We ran PBE+D3(BJ) on a sheet of MoReS2Se2 [P21/m] (2 layers) and found that its work function is 4.2 eV. We ran PBE on a neutral C vacancy defect in C$_{2}$GeZnZr$_{4}$ [P-6m2] (32-atom cell, μ$_{i}$ = μ$_{i}$(pure element)) and found that its formation energy is 2.9 eV. We ran SevenNet-0 (machine-learned potential) on Li$_{4}$NaO$_{6}$Re [C2] and found that its formation energy is -1.9 eV per atom. When a sheet of Ge2SSe [Pmc21] (3 layers) is calculated with optB88-vdW, the cleavage energy is 0.5 J/m². When a sheet of Sb2Te3 [R-3m] (3 layers) is calculated with LDA, the calculated smallest direct gap is 0.245 eV. When substitutional In on the Ir site in IrO$_{4}$Ti [Cmmm] (1 out of 4) is calculated with PBEsol, the lattice constant a is 6.489 Å, the lattice constant b is 6.516 Å, the lattice constant c is 3.072 Å, the mean distance from the doped site to its 6 nearest neighbours is 2.120 Å and the change in volume per atom is 2.342 %. When a (001) surface slab of FeSi (thickness ≈ 9 Å, Ni substituted for the outermost Fe) is calculated with PBE, the calculated band gap is 0.0 eV. We ran PBE on CdTe$_{2}$Zn [R3m] and found that its formation energy is -0.4 eV per atom. We ran PBE on GeP$_{4}$SiZn$_{2}$ [I-4] and found that its static dielectric constant is 13. When CaMgTe$_{2}$ [P3m1] is calculated with PET-OMAD-S (machine-learned potential), the formation energy is -1.1 eV per atom. We ran PBEsol on the (11-20) surface of Cd$_{3}$Se$_{4}$Zn [P3m1] (film 8.4 angstroms in thickness) and found that its electron affinity is 4.2 eV. We ran PBE on the (11-20) surface of Ge$_{5}$Si [P3m1] (8.1 Å slab, dangling bonds saturated with H) and found that its distance between the film's outermost nuclei other than H is 6.030 Å and its shortest distance between two atoms other than H is 2.411 Å. When MoSi$_{8}$W$_{3}$ [C2/m] is calculated with PBEsol, the density of states within about 0.4 eV of the Fermi level is 0.121 states/eV per atom. When the (110) surface of Sc2YN3 [I4/mmm] (4.6 Å film) is calculated with PBEsol, the ionization energy is 3.0 eV. We ran PBE on the (110) surface of cubic AsB [F-43m] (film 8.5 angstroms in thickness) and found that its surface energy is 1.5 J/m². When a two-dimensional crystal of Hf$_{4}$S$_{5}$Se$_{3}$ [Cm] (number of layers: 2) is calculated with r2SCAN+D3(BJ), the calculated band gap is 1.2 eV. When Ca6N2SbAs [Fm-3m] is calculated with PBEsol, the volume is 22 Å³ per atom. When the (110) surface of CsCl-type AlRu (film 10.5 angstroms in thickness) is calculated with PBE, the work function is 4.9 eV. When the (010) surface of GeSi$_{3}$ [Imm2] (19.3 Å slab, dangling bonds saturated with H) is calculated with HSE06@PBE, the calculated band gap is 1.0 eV. When ScAlTaVO8 [I-4] is calculated with r²SCAN, the hole mass (harmonic mean over directions) is 1.458 m_e. When substitutional Ge on the Fe site in lithium niobate-type FeO$_{3}$Ti (1 out of 8) is calculated with PBE, the calculated widest gap near the Fermi level is 0.377 eV and the calculated gap between filled and empty levels is 0.024 eV. We ran PBEsol on the (110) surface of Cl$_{6}$CsPtRb [F-43m] (film 14.7 angstroms in thickness) (remark: doubtful: it includes the strain energy of another functional's geometry) and found that its surface energy is 0.2 J/m². We ran Stillinger-Weber (force field) on Zn5SSe3Te [Imm2] and found that its volume is 23 Å³ per atom. We ran r2SCAN+D3(BJ) on Bi substituting for Mo (next to 6 S) in MoSSe [P-6m2] (1 in 8) and found that its substitution energy is 5.5 eV. We ran PET-MAD-S 1.6 (machine-learned potential) on Cl$_{2}$CsK [P4/mmm] and found that its volume is 38 Å³ per atom. We ran r²SCAN on Ga2AlSbAs2 [Cm] and found that its electron effective mass is 0.09 electron masses. We ran MACE-MPA-0 (machine-learned potential) on LiNaSe [F-43m] and found that its energy of mixing from Li2Se and Na2Se in the Fm-3m structure is 57.60 meV/atom. When a two-dimensional crystal of GaInS$_{2}$ [R3m] (1-layer-thick film) is calculated with PBE0@PBE, the calculated smallest direct gap is 3.686 eV. We ran PBE+D3(BJ) on a two-dimensional crystal of S$_{5}$SeW$_{3}$ [Cm] (number of layers: 2) (remark: doubtful) and found that its ionization energy is 4.9 eV. When a neutral Sb-on-Al antisite (site 2 of 2) in GaAl3Sb2As2 [Amm2] (32-atom cell, from the pure elements) is calculated with WC (remark: doubtful: it includes the strain energy of another functional's geometry), the formation energy is 2.0 eV. We ran PBEsol on AlSe$_{4}$V [C2] and found that its volume is 25 Å³ per atom. We ran HSE06+D3(BJ) on Ga substituting for Cd (next to 4 Te) in Mg2Cd2STe3 [Pmm2] (1 in 8) (remark: doubtful) and found that its net spin moment of the cell is 1 μB.